a-HfO2 slab with 6.7 surface OH per nm², reaction [C2H5O]* + Hf(OtBu)4 → OtBu* + [C2H5O]Hf(OtBu)3 (Hf(OtBu)4 = tetrakis(tert-butoxo)hafnium) at a full inhibitor layer of ethanol (bound by EtOH + OH* → C2H5O* + H2O; 5.9 per nm²), 1.19 nm² cell, gas at 10 Pa; transition-state theory on optB88-vdW//r2SCAN+rVV10 (remark: not checked against measurements; from a constrained structure, not a true saddle; in the adsorbed product the ligand only bridges to the surface; one patch of a glass that a learned potential made; the constraint may raise the top; with estimated vibrations); log10 of the backward rate constant (s⁻¹) at 250 °C: 8.9
TiN(100) (clean surface), reaction C4H9S* + H2O → BuSH + OH* at a full inhibitor layer of butanethiol (bound by BuSH → C4H9S* + ½ H2; 5.6 per nm²), 1.78 nm² cell, gas at 10 Pa; transition-state theory on optB88-vdW//r2SCAN+rVV10 (remark: r2SCAN+rVV10 missed its lab check on layers' densities and losses); log10 of the backward rate constant (s⁻¹) at 250 °C: 11.2; Arrhenius activation energy of the gaseous product's desorption step, 250 °C: 0.87 eV; log10 k_des (k_des in s⁻¹) for the gaseous product at 250 °C: 10.4; log10 of the reaction probability at 250 °C: -0.1
clean Mo(110) surface, reaction MoCl5 → MoCl4* + Cl* at a full inhibitor layer of 1-hexyne (bound by BuCCH → C6H9* + ½ H2; 5.9 per nm²), less one molecule per cell,, 1.54 nm² cell, gas at 10 Pa; transition-state theory on rev-vdW-DF2//r2SCAN+rVV10 (remark: not checked against measurements; from a constrained structure, not a true saddle; other bonds change too; the inhibitors move aside, over an unknown barrier; the rate leaves out the wait in a deeper state, so may be far too fast; the top may be a constrained point on the way into the layer; with estimated vibrations); log10 of the backward rate constant (s⁻¹) at 400 °C: 0.6
clean Ru(0001) surface, reaction HfI4 → HfI3* + I* at a full inhibitor layer of ethanol (bound by EtOH → C2H5O* + ½ H2; 5.7 per nm²), 1.57 nm² cell, gas at 10 Pa; transition-state theory on r2SCAN+rVV10 (remark: not checked against measurements; a product has no bond to the surface, and might desorb; from a constrained structure, not a true saddle; includes a rearrangement of the surface; other bonds change too; the inhibitors move aside, over an unknown barrier; the top may be a constrained point on the way into the layer; with estimated vibrations); log10 of the backward rate constant (s⁻¹) at 250 °C: -29.0
bare Cu(111), reaction C6H4N3* + H2 → benzotriazole + H* at a full inhibitor layer of benzotriazole (bound by benzotriazole → C6H4N3* + ½ H2; 4.7 per nm²), 1.48 nm² cell, gas at 10 Pa; transition-state theory on r2SCAN+rVV10 (remark: this method missed its lab check on layers' densities and losses); log10 of the backward rate constant (s⁻¹) at 250 °C: 4.7; log10 of the reaction probability at 250 °C: -7.9
clean W(110) surface, reaction Hf(MeCp)2Me(OMe) → C14H19HfO* + H* (by C-H scission; Hf(MeCp)2Me(OMe) = methoxo(methyl)bis(methylcyclopentadienyl)hafnium) at a full inhibitor layer of pyridine (bound by pyridine → C5H4N* + ½ H2; 4.7 per nm²), less one molecule per cell,, 1.48 nm² cell, gas at 10 Pa; transition-state theory on rev-vdW-DF2//r2SCAN+rVV10 (remark: not checked against measurements; a product has no bond to the surface, and might desorb; the reference layer relaxed to a lower form; with estimated vibrations); log10 of the backward rate constant (s⁻¹) at 250 °C: 8.7